Simulation summary

Compound  Symmetry  Theory  Mean hole mass [mₑ]
PtI2  Pnnm, No. 58  r²SCAN+D4, averaged at 300 K  1.38
stannite-type CuMn2InSe4  -  r²SCAN, averaged at 300 K  2.76
Bi2IBr  C2/m  r²SCAN+D4, averaged at 300 K  0.71
Ag2PtBr6  P-3, No. 147  r²SCAN+rVV10, averaged at 300 K  2.34